Calculated properties

With r²SCAN, we obtain for In₆SbPTe₄ [C2/m, monoclinic] a N(E) within ~0.4 eV of EF of 0.291 states/eV per atom, a modulus of rigidity (Hill average) of 25.87 GPa, a Young's modulus (Voigt–Reuss–Hill average) of 66.49 GPa, a Poisson's ratio from the Hill-averaged bulk and shear moduli of 0.285, a polycrystalline longitudinal sound velocity of 3.591 km s⁻¹ and a S-wave velocity of the polycrystalline material of 1.968 km s⁻¹.
Calculations on In2Al3As2Sb3 [Imm2] with HSE yield a calculated smallest valence-to-conduction band gap at the same k-point of 1.218 eV and a direction-averaged hole mass mh (harmonic mean) of 0.175 m₀.
Calculations on Ca₂TaNO₃ [Cmcm, orthorhombic] with OFR2 yield a mean atomic volume of 14 A^3/atom.
Calculations on MoWN2 [P-6m2] with DFT-LDA (remark: doubtful: it includes the strain energy of another functional's geometry) yield a heat of formation of -0.5 eV atom⁻¹.
Calculations on GeSi₅ [Imm2, orthorhombic] (-2.25% uniaxial strain along [010]) with DFT-LDA yield a calculated smallest valence-to-conduction band gap at the same k-point of 0.869 eV.
Calculations on Sc2Zr2Au [I4/mmm] with MACE-MPA-0 (machine-learned potential) yield a bulk modulus B0 of 74 GPa.
With PET-MAD-S 1.6 (machine-learned potential), we obtain for HfW2VC4 [P4/mmm] a bulk modulus B0 of 293 GPa.
With r²SCAN, we obtain for MgCdZn₅Se₇ [R3m, rhombohedral] a lowest q = 0 optical phonon frequency ν_opt (minus sign if imaginary) of 24.11 1/cm.
With GGA-PBEsol, we obtain for tetragonal BaO₂ (+0.75% uniaxial strain along [110]) an energy difference ΔE with respect to the unstrained lattice of 0.286 meV/atom and a σ_uniaxial (tensile > 0) of 0.977 GPa.
Calculations on TaNbAsSb [Pc, monoclinic] with HSE yield a calculated band gap of 0.0 eV.
Calculations on Ni₂AgZn [P4/mmm, tetragonal] with GGA-PBEsol yield a C13 of 163.3 GPa, a C33 of 172.2 GPa, a C44 of 109.4 GPa, a Poisson's ratio from the Hill-averaged bulk and shear moduli of 0.376, a polycrystalline longitudinal sound velocity of 4.829 km s⁻¹ and a S-wave velocity of the polycrystalline material of 2.150 km s⁻¹.
Calculations on TiMoAl [P6₃/mmc, hexagonal] (on the lattice of TiNbAl) with HISS yield a N(E) within ~0.2 eV of EF of 0.370 states/eV per atom.